DFT results

At the PW6B95-D3(BJ)//ωB97X-D3(BJ) level, the gas-phase oxidative addition Pt(CH3)2 + SiH2Cl2 → Pt(SiH2Cl)(CH3)2Cl (remark: the same calculation in ωB97M-V missed its lab check on transition metals' reaction enthalpies) shows a molar reaction enthalpy Δ_rH at T = 298 K of -77.6 kJ/mol.